DFT results

compound, system, method, remark, result
the reactant complex of the gas-phase ligand exchange NiCl2 + SiH3N(CH3)2 → Ni(N(CH3)2)Cl + SiH3Cl, triplet, PW6B95-D3(BJ)//ωB97X-D3(BJ), not checked against measurements, enthalpy relative to the separated reactants at 298 K -112.7 kJ/mol
h-boron nitride, "complex of antisite nitrogen on the boron sublattice and boron-site aluminum, at the measured lattice, charge +1, spin 1/2, about C1 symmetry, nucleus: N with 3 B at 1.42 to 1.45 Å, 2.89 Å from the atom with the most spin", HSE06 hybrid DFT, -, N_p↑ − N_p↓ in the atom's PAW sphere 0.021 electrons